We ran Boltzmann equation in the hybrid HSE06 on chalcopyrite magnesium germanium arsenide (temperature: 100) and found that its orientationally averaged κph at T = 100 K from the BTE with HSE06 force constants is 63.83 W/m·K, its smallest principal value of the HSE06 BTE lattice thermal conductivity tensor at 100 K is 60.98 W/m·K, its highest-to-lowest directional ratio of lattice thermal conductivity κl at 100 K obtained by solving the BTE with HSE06 is 1.14 and its average phonon linewidth-to-frequency ratio at 100 K from the Boltzmann transport equation with HSE06 is 0.14 %.